DFT results

Al<sub>10</sub>ZnO<sub>16</sub> in #160, (11-20) slab by r2SCAN+rVV10 -> surface energy 2.11 J/m²
ZnRh<sub>3</sub>Sm<sub>2</sub> in #166, (01-12) slab by DFT-r2SCAN -> surface energy 1.52 J/m²
Zn<sub>16</sub>Hg<sub>7</sub>Mg<sub>8</sub>GeS<sub>32</sub> in #111, (110) slab by DFT-r2SCAN -> surface energy 0.43 J/m²
BaTiSi3O9 in P-6c2, (10-12) surface by DFT-r2SCAN (remark: may be polar) -> surface energy 1.27 J/m²
AlScCO in #186, (10-10) slab by DFT-r2SCAN (remark: may be polar) -> surface energy 2.95 J/m²
Bi<sub>5</sub>S<sub>8</sub> in #216, (211) slab by r2SCAN+rVV10 -> surface energy 0.32 J/m²
beta-ZrSi, (111) slab by DFT-PBEsol -> surface energy 1.79 J/m²
orthorhombic MnCoSi in Pnma, (101) surface by DFT-r2SCAN -> surface energy 1.88 J/m²